First-principles data

crystal; space group; case; method; remark; result
Ru; Fm-3m; Be on Ru's site at the coherent twin boundary on (111); RPBE on r²SCAN geometries; "not checked against measurements; the reference site may not be converged"; "E_seg at the site nearest the fault plane, negative for binding -0.050 eV; minimum segregation energy among sites near the fault, negative if attractive -0.068 eV"
SiC; P63mc; As on C's site at the single Shockley stacking fault (3,1) on (0001), 4H polytype, Zhdanov numbers counted towards the Si face, charge +1; r²SCAN (VASP); "not checked against measurements; uncertain by about 0.005 eV from the potential step across the fault"; "energy change on moving the guest from a bulk cubic site on its lower-energy side of the polar fault to the site nearest the fault plane (negative if bound) 0.108 eV; energy change on moving the guest from a bulk cubic site on its lower-energy side of the polar fault to the lowest-energy site near the fault (negative if bound) 0.007 eV"
one carbon atom incorporated on the silicon sublattice of CoSi at 3.0 Å below the Co/Si-terminated (100) face; -; C relaxes off the site; rev-vdW-DF2; this method missed its lab check on pure metals; segregation energy relative to the equivalent site 4.4 Å below the surface (negative if this site is favored) -0.04 eV
Cu; Fm-3m; Ir on Cu's site at the top of the slip by 1/6[11-2] on (111); RPBE on r²SCAN geometries; not checked against measurements; "E_seg at the site nearest the fault plane, negative for binding 0.023 eV; minimum segregation energy among sites near the fault, negative if attractive -0.007 eV"
Si; Fd-3m; interstitial Fe at the coherent twin boundary on (111), charge 0; r2SCAN; not checked against measurements; minimum segregation energy over the fault sites (E_seg < 0 when bound) -0.016 eV